Simulation summary

Task: estimate the LDA result for ZrSi2 (zirconium silicide) in P6222, #180 (remark: doubtful: it includes the strain energy of another functional's geometry).
Answer: energy difference ΔE with respect to the Cmcm phase 134.0 meV/atom

Q: What does HSE06 give for FeB-type HfSi in Pnma, #62 (remark: doubtful: it includes the strain energy of another functional's geometry)?
A: The energy difference ΔE with respect to the Cmcm phase is -7.67 meV/atom.

Task: estimate the LDA (VWN) result for akimotoite (MgSiO3) (remark: doubtful: it includes the strain energy of another functional's geometry).
Answer: energy difference ΔE with respect to the Cmcm phase -119.0 meV/atom